DFT results

At the TASK on r²SCAN geometries level, SiGe (F-43m) with Bi replacing 3.12% of the Ge atoms (7.3×10²⁰ cm⁻³) (ordered alloy, periodically repeated neutral dopants, lattice constants fixed at the undoped r2SCAN values, no SOC) (remark: not checked against measurements) shows a Fermi level above the conduction band edge of 0.210 eV.

According to TASK on r²SCAN geometries, SnO2:H (P42/mnm, 2.08% of the O sublattice, [H] = 1.1×10²¹ cm⁻³) (neutral dopants on a regular lattice, r2SCAN cell of the dopant-free crystal, SOC off) (remark: not checked against measurements; the Fermi level is uncertain) has a Fermi level above the conduction band edge of 0.832 eV.

At the TASK on r²SCAN geometries level, β-Ga2O3 (C2/m) with Ge on 8.33% of the Ga sites (3.2×10²¹ cm⁻³) (periodic array of neutral dopants, site beside 4 O, at the undoped r2SCAN lattice, site symmetry m, no spin-orbit coupling) (remark: not checked against measurements; another form is close in energy, and other methods may prefer it) shows a Fermi level above the conduction band edge (undoped host with as many electrons in jellium) of 1.837 eV.

At the LAK on r²SCAN geometries level, heavily tellurium-doped 3C-SiC (F-43m, doping concentration 3.0×10²¹ cm⁻³, 6.25% C-site substitution) (neutral dopants on a regular lattice, r2SCAN cell of the dopant-free crystal, SOC off) (remark: not checked against measurements) shows a Fermi level above the conduction band edge (undoped host with as many electrons in rigid bands) of 1.380 eV and a density of states at the Fermi level (undoped host with as many electrons in rigid bands) of 8.2e+21 per eV per cm³.

At the r²SCAN level, As-substituted Si3Ge (P-4m2, 3.12% of Ge atoms replaced, dopant density 3.8×10²⁰ cm⁻³) (ordered alloy, periodically repeated neutral dopants, lattice constants fixed at the undoped r2SCAN values, no SOC) (remark: not checked against measurements; the sampled k-points may miss some valleys) shows a Fermi level above the conduction band edge of 0.308 eV.

According to LAK on r²SCAN geometries, SnO2:Br (P42/mnm, 2.08% of the O sublattice, [Br] = 1.1×10²¹ cm⁻³) (periodic array of neutral dopants, at the undoped r2SCAN lattice, site symmetry m, no spin-orbit coupling) (remark: not checked against measurements; another form is close in energy, and other methods may prefer it) has a Fermi level above the conduction band edge of 1.247 eV.

At the r²SCAN level, InP (F-43m) with S replacing 3.12% of the P atoms (6.1×10²⁰ cm⁻³) (periodic doping, neutral charge state, lattice vectors held at pristine r2SCAN+rVV10 values, SOC off) (remark: not checked against measurements) shows a Fermi level above the conduction band edge (undoped host with as many electrons in rigid bands) of 0.920 eV and a density of states at the Fermi level (undoped host with as many electrons in rigid bands) of 3.7e+21 per eV per cm³.

At the LAK on r²SCAN geometries level, GaN (space group P6_3mc) doped with 9.2×10²⁰ cm⁻³ of Se replacing 2.08% of the N atoms (neutral dopants on a regular lattice, r2SCAN cell of the dopant-free crystal, SOC off) (remark: not checked against measurements) shows a Fermi level above the conduction band edge of 1.116 eV.

At the r²SCAN level, 4H-SiC (P63mc) with a substitutional As concentration of 3.0×10²¹/cm³ (6.25% of Si lattice sites) (periodic neutral impurity centers of 3m symmetry, pseudo-cubic site with a first shell of 4 C, pristine r2SCAN lattice vectors, non-SOC calculation) (remark: not checked against measurements; another form is close in energy, and other methods may prefer it) shows a Fermi level above the conduction band edge (undoped host with as many electrons in jellium) of 0.546 eV.

According to TASK on r²SCAN geometries, R3m-structured InGaZnO4 with 7.7×10²⁰ H atoms per cubic centimeter in place of 1.56% of its O atoms (crystal with Ga and Zn in separate layers, periodic array of neutral dopants, site beside 1 Ga and 3 Zn, at the undoped r2SCAN lattice, no spin-orbit coupling) (remark: not checked against measurements) has a Fermi level above the conduction band edge (undoped host with as many electrons in jellium) of 0.925 eV.

At the HSE06 on r²SCAN geometries level, ZnO (space group P6_3mc) doped with 8.8×10²⁰ cm⁻³ of Hf replacing 2.08% of the Zn atoms (neutral dopants on a regular lattice, r2SCAN cell of the dopant-free crystal, SOC off) (remark: not checked against measurements) shows a Fermi level above the conduction band edge of 1.483 eV.

According to TASK on r²SCAN geometries, the monoclinic β polymorph of Ga2O3 (C2/m) with Ga-site Nb doping (site fraction 4.17%, dopant density 1.6×10²¹/cm³) (ordered neutral dopants, site CN = 6 (O neighbors), undoped-host lattice (r2SCAN), site sym. m, w/o SOC) (remark: not checked against measurements; dopant states pin the Fermi level, so the carrier count is an estimate) has a Fermi level above the conduction band edge (undoped host with as many electrons in rigid bands) of 0.358 eV and a density of states at the Fermi level (undoped host with as many electrons in rigid bands) of 7.9e+20 per eV per cm³.

At the TASK on r²SCAN geometries level, the monoclinic β polymorph of Ga2O3 (C2/m) with Ga-site Sn doping (site fraction 4.17%, dopant density 1.6×10²¹/cm³) (ordered neutral dopants, site CN = 6 (O neighbors), undoped-host lattice (r2SCAN), site sym. m, w/o SOC) (remark: not checked against measurements) shows a Fermi level above the conduction band edge (undoped host with as many electrons in jellium) of 1.288 eV.

At the r²SCAN level, 4H-SiC (P63mc) with a substitutional Sb concentration of 1.0×10²¹/cm³ (2.08% of C lattice sites) (neutral dopant in a periodic supercell, hexagonal site with 4 Si neighbors, undoped r2SCAN lattice parameters, 3m site symmetry, without SOC) (remark: not checked against measurements; another form is close in energy, and other methods may prefer it) shows a Fermi level above the conduction band edge (undoped host with as many electrons in rigid bands) of 0.331 eV and a density of states at the Fermi level (undoped host with as many electrons in rigid bands) of 6.6e+21 per eV per cm³.

According to r²SCAN, 4H-SiC (P63mc) with a substitutional As concentration of 1.3×10²¹/cm³ (2.78% of C lattice sites) (neutral dopant in a periodic supercell, hexagonal site with 4 Si neighbors, undoped r2SCAN lattice parameters, 3m site symmetry, without SOC) (remark: not checked against measurements; another form is close in energy, and other methods may prefer it) has a Fermi level above the conduction band edge (undoped host with as many electrons in jellium) of 0.379 eV.

At the r²SCAN level, the Ia-3 phase of In2O3 with zirconium incorporated at 3.12% of its indium sites (9.5×10²⁰ dopants per cm³) (neutral dopant in a periodic supercell, site coordinated by 6 O, undoped r2SCAN lattice parameters, site symmetry 2, without SOC) (remark: not checked against measurements; another form is close in energy, and other methods may prefer it) shows a Fermi level above the conduction band edge (undoped host with as many electrons in rigid bands) of 1.207 eV and a density of states at the Fermi level (undoped host with as many electrons in rigid bands) of 1.6e+21 per eV per cm³.

According to r²SCAN, β-Ga2O3 (C2/m) with Ge on 2.5% of the Ga sites (9.5×10²⁰ cm⁻³) (periodic array of neutral dopants, site beside 4 O, at the undoped r2SCAN lattice, site symmetry m, no spin-orbit coupling) (remark: not checked against measurements; another form is close in energy, and other methods may prefer it) has a Fermi level above the conduction band edge (undoped host with as many electrons in jellium) of 1.046 eV.

According to HSE06 on r²SCAN geometries, heavily tellurium-doped 3C-SiC (F-43m, doping concentration 3.0×10²¹ cm⁻³, 6.25% Si-site substitution) (neutral dopants on a regular lattice, r2SCAN cell of the dopant-free crystal, SOC off) (remark: not checked against measurements) has a Fermi level above the conduction band edge (undoped host with as many electrons in jellium) of 1.521 eV.

At the TASK on r²SCAN geometries level, heavily antimony-doped 3C-SiC (F-43m, doping concentration 1.5×10²¹ cm⁻³, 3.12% C-site substitution) (neutral dopants on a regular lattice, r2SCAN cell of the dopant-free crystal, SOC off) (remark: not checked against measurements) shows a Fermi level above the conduction band edge (undoped host with as many electrons in rigid bands) of 0.688 eV and a density of states at the Fermi level (undoped host with as many electrons in rigid bands) of 3.7e+21 per eV per cm³.

According to LAK on r²SCAN geometries, W-doped β-Ga2O3 (C2/m, 2.5% of Ga sites substituted, 9.5×10²⁰ cm⁻³) (ordered array of neutral impurities, 6 nearest-neighbor O, pure host's r2SCAN lattice, spin-orbit coupling neglected) (remark: not checked against measurements; dopant states pin the Fermi level, so the carrier count is an estimate) has a Fermi level above the conduction band edge of 0.147 eV.

At the TASK on r²SCAN geometries level, fluorine-doped R3m InGaZnO4 with a dopant concentration of 3.1×10²¹ cm⁻³ (6.25% of the oxygen sites) (crystal with Ga and Zn in separate layers, periodic array of neutral dopants, site beside 1 Ga and 3 Zn, at the undoped r2SCAN lattice, site symmetry 3m, no spin-orbit coupling) (remark: not checked against measurements; another form is close in energy, and other methods may prefer it) shows a Fermi level above the conduction band edge (undoped host with as many electrons in jellium) of 1.933 eV.

According to r²SCAN, heavily phosphorus-doped 3C-SiC (F-43m, doping concentration 1.5×10²¹ cm⁻³, 3.12% C-site substitution) (neutral dopants on a regular lattice, r2SCAN cell of the dopant-free crystal, SOC off) (remark: not checked against measurements) has a Fermi level above the conduction band edge (undoped host with as many electrons in jellium) of 0.644 eV.

At the HSE06 on r²SCAN geometries level, P63mc 4H-SiC with 1.56% substitution of Si by Sb (7.6×10²⁰ cm⁻³) (neutral dopant in a periodic supercell, hexagonal site with 4 C neighbors, undoped r2SCAN lattice parameters, 3m site symmetry, without SOC) (remark: not checked against measurements; another form is close in energy, and other methods may prefer it) shows a Fermi level above the conduction band edge (undoped host with as many electrons in jellium) of 0.291 eV.

At the HSE06 on r²SCAN geometries level, heavily bromine-doped ZnO (P63mc, 6.25% of the oxygen replaced, 2.6×10²¹ dopant atoms/cm³) (neutral dopants on a regular lattice, r2SCAN cell of the dopant-free crystal, SOC off) (remark: not checked against measurements; the Fermi level is uncertain) shows a Fermi level above the conduction band edge of 1.765 eV.

According to LAK on r²SCAN geometries, heavily bismuth-doped 3C-SiC (F-43m, doping concentration 3.0×10²¹ cm⁻³, 6.25% Si-site substitution) (neutral dopants on a regular lattice, r2SCAN cell of the dopant-free crystal, SOC off) (remark: not checked against measurements) has a Fermi level above the conduction band edge of 0.895 eV.

At the TASK on r²SCAN geometries level, SiGe (F-43m) with Sb replacing 1.56% of the Si atoms (3.7×10²⁰ cm⁻³) (ordered alloy, periodically repeated neutral dopants, lattice constants fixed at the undoped r2SCAN values, no SOC) (remark: not checked against measurements) shows a Fermi level above the conduction band edge (undoped host with as many electrons in rigid bands) of 0.148 eV and a density of states at the Fermi level (undoped host with as many electrons in rigid bands) of 3.6e+21 per eV per cm³.

At the TASK on r²SCAN geometries level, In2O3 (Ia-3) with Ta on 3.12% of the In sites (9.5×10²⁰ cm⁻³) (periodic array of neutral dopants, site beside 6 O, at the undoped r2SCAN lattice, site symmetry 2, no spin-orbit coupling) (remark: not checked against measurements; another form is close in energy, and other methods may prefer it) shows a Fermi level above the conduction band edge (undoped host with as many electrons in jellium) of 1.612 eV.

At the TASK on r²SCAN geometries level, SiGe (F-43m) with P replacing 3.12% of the Ge atoms (7.3×10²⁰ cm⁻³) (ordered alloy, periodically repeated neutral dopants, lattice constants fixed at the undoped r2SCAN values, no SOC) (remark: not checked against measurements) shows a Fermi level above the conduction band edge (undoped host with as many electrons in rigid bands) of 0.237 eV and a density of states at the Fermi level (undoped host with as many electrons in rigid bands) of 4.6e+21 per eV per cm³.

According to LAK on r²SCAN geometries, diamond-structure Ge (Fd-3m) in which Bi replaces 0.463% of the atoms (N_Bi = 2.0×10²⁰ cm⁻³) (periodic neutral impurities, r2SCAN lattice of the undoped host, spin-orbit coupling neglected, conduction band minimum taken at the L point) (remark: not checked against measurements; the sampled k-points may miss some valleys) has a Fermi level above the conduction band edge of 0.179 eV.

At the HSE06 on r²SCAN geometries level, aluminum-doped R3m InGaZnO4 with a dopant concentration of 3.1×10²¹ cm⁻³ (25% of the zinc sites) (Ga and Zn ordered into separate layers, periodic impurities in the neutral charge state, lattice vectors from r2SCAN before doping, SOC off) (remark: not checked against measurements) shows a Fermi level above the conduction band edge (undoped host with as many electrons in jellium) of 2.116 eV.

According to LAK on r²SCAN geometries, heavily fluorine-doped ZnO (P63mc, 6.25% of the oxygen replaced, 2.6×10²¹ dopant atoms/cm³) (neutral dopants on a regular lattice, r2SCAN cell of the dopant-free crystal, SOC off) (remark: not checked against measurements) has a Fermi level above the conduction band edge of 1.693 eV.

According to TASK on r²SCAN geometries, Ge (Fd-3m) with As on 0.781% of the Ge sites (3.4×10²⁰ cm⁻³) (periodic array of neutral dopants, at the undoped r2SCAN lattice, no spin-orbit coupling, conduction band edge taken at L) (remark: not checked against measurements) has a Fermi level above the conduction band edge (undoped host with as many electrons in rigid bands) of 0.275 eV and a density of states at the Fermi level (undoped host with as many electrons in rigid bands) of 2e+21 per eV per cm³.